Q: What does r2SCAN give for an O atom (bonded to 1 In and 3 Zn; 3.26 Å from the defect) at an O vacancy (charge +2; the missing O was bonded to 1 In, 1 Ga and 2 Zn; nearest metals In at 2.4 Å, Zn at 2.4 Å, Ga at 2.6 Å, Zn at 3.0 Å and Zn at 3.2 Å) in a-InGaZnO₄ (cooling rate 270 K/ps) (remark: such values missed their lab check; a learned potential made the glass; the sign means little, as η is near 1)?
A: The quadrupole coupling C_Q of ¹⁷O is 2.25 MHz and the field-gradient asymmetry η is 0.99.